Simulation summary

When InBNAs (space group P-6m2, #187) is calculated with PBE+D3(BJ) (remark: doubtful), the hole mass (harmonic mean over directions) is 0.231 m_e. When TaNbN2 (space group Imm2) is calculated with GGA-PBE, the hole mass (harmonic mean over directions) is 0.176 m_e, the shear modulus (Hill average) is 243.2 GPa, the Young's modulus (Hill average) is 584.0 GPa, the Poisson's ratio (Hill average) is 0.201 and the longitudinal speed of sound in a polycrystal is 7.528 km/s. We ran WC on copper(I) selenide (space group Pn-3m, #224) and found that its hole mass (harmonic mean over directions) is 0.780 m_e, its elastic constant C11 is 56.66 GPa, its elastic constant C12 is 56.91 GPa and its elastic constant C44 is -3.82 GPa. Experiment gives Cu2Se (phase not stated) a hole mass of 0.5 m_e (300 K, approximate). We ran r2SCAN+rVV10 on YAlN2 (space group R-3m, #166) and found that its hole mass (harmonic mean over directions) is 0.470 m_e. We ran revPBE on Pb2TiSnO6 (space group Pmm2, #25) (-1.5% biaxial strain in the (100) plane) and found that its hole mass (harmonic mean over directions) is 0.582 m_e. We ran PBE+U on Pb3Zr2SnO9 (space group Amm2) (on the lattice of Pb3Zr2TiO9) (remark: doubtful) and found that its hole mass (harmonic mean over directions) is 0.731 m_e. We ran GGA-PBE on a sheet of In6Se5S (-1% biaxial strain in its plane) (remark: doubtful) and found that its hole mass (harmonic mean over directions) is 4.334 m_e. We ran r2SCAN+rVV10 on Sc3YB2N6 (space group Cm, #8) (-3% biaxial strain in the (100) plane) (remark: doubtful) and found that its hole mass (harmonic mean over directions) is 1.449 m_e. We ran r2SCAN meta-GGA on Sr2HfTiO6 (space group Pmm2) (remark: doubtful) and found that its hole mass (harmonic mean over directions) is 1.286 m_e. When ScSr2TaO6 (space group Pmm2, #25) is calculated with LAK, the hole mass (harmonic mean over directions) is 1.512 m_e. When Li2GeO3 (space group Cmc21) (+1% biaxial strain in the (010) plane, other dimensions held) is calculated with PBE+D3(BJ) (remark: doubtful), the hole mass (harmonic mean over directions) is 3.094 m_e. When In3GaAlP5 (space group Imm2) (+3.6% shear strain between [100] and [010]) is calculated with r2SCAN meta-GGA, the hole mass (harmonic mean over directions) is 0.229 m_e, the energy relative to the unstrained cell is 2.627 meV/atom and the shear stress is 0.995 GPa. We ran PBE+D4 on NaLiS2 (space group P-6m2, #187) and found that its hole mass (harmonic mean over directions) is 1.583 m_e. When Hf2ZrS6 (space group R-3, #148) is calculated with PBE+D3(BJ), the hole mass (harmonic mean over directions) is 0.641 m_e. When BaPbHf2O6 (space group P4/mmm, #123) (+4.5% shear strain between [110] and [001]) is calculated with GGA-PBEsol (remark: doubtful), the hole mass (harmonic mean over directions) is 1.504 m_e. When Sr2ZrSnO6 (space group Amm2) is calculated with GGA-PBEsol (remark: doubtful), the hole mass (harmonic mean over directions) is 1.354 m_e.